Relaxed structures from a DFT study of a free-standing (100) film of 6 cation layers cut from antipolar orthorhombic (Pbca) HfO2; indexed on a 10.0 × 5.2 × 5.0 Å cell, with 4 H2O taken up on each face per 26 Å² cell

They can include metastable forms, forms that only their symmetry keeps from distorting, and reference structures, such as a clean host or a free molecule. Many lattices were held, and may come from another functional. Learned potentials proposed many of the starting structures, and made any amorphous part.

A film (16 H, 12 Hf and 32 O atoms), relaxed in r2SCAN+rVV10:
60
Lattice="5.0416 0 0 0 5.2154 0 0 0 34.1" pbc="T T F"
H 1.623 2.183 6.986
H 2.416 3.522 7.01
H 4.888 4.031 6.991
O 1.537 3.119 7.195
O 4.01 4.027 7.405
H 4.062 3.195 7.959
H 2.365 1.007 8.869
H 4.931 1.544 8.919
H 1.706 3.156 9.044
O 1.485 0.642 9.07
O 4.071 1.992 9.068
H 4.234 4.692 9.078
O 1.858 3.257 10.007
O 4.352 4.599 10.047
Hf 3.757 2.772 10.916
Hf 1.24 5.059 10.887
O 2.537 1.234 11.812
O 0.017 1.383 11.814
O 5.04 3.873 12.278
O 2.518 3.952 12.271
Hf 3.812 0.176 13.194
Hf 1.29 2.436 13.197
O 0.653 0.654 14.134
O 3.176 1.958 14.132
O 0.651 3.26 14.945
O 3.171 4.566 14.941
Hf 3.806 2.791 15.882
Hf 1.285 5.037 15.882
O 5.028 1.246 16.802
O 2.507 1.367 16.801
O 2.531 3.854 17.264
O 0.01 3.975 17.265
Hf 3.753 0.184 18.184
Hf 1.232 2.429 18.184
O 1.867 0.655 19.124
O 4.388 1.959 19.124
O 1.864 3.263 19.933
O 4.384 4.566 19.933
Hf 3.747 2.785 20.871
Hf 1.226 5.044 20.871
O 2.518 1.268 21.795
O 5.039 1.347 21.795
O 5.02 3.842 22.254
O 2.5 3.988 22.253
Hf 3.795 0.164 23.166
Hf 1.274 2.451 23.166
O 0.65 0.657 24.064
O 3.171 1.958 24.063
H 0.807 0.592 25.033
H 3.328 2.023 25.032
O 0.99 3.275 24.982
O 3.511 4.556 24.982
H 0.131 3.701 25.175
H 2.652 4.129 25.175
H 3.59 0.515 26.228
H 1.07 2.104 26.228
O 1.044 1.258 26.735
O 3.564 1.362 26.732
H 1.946 1.215 27.114
H 4.467 1.405 27.112
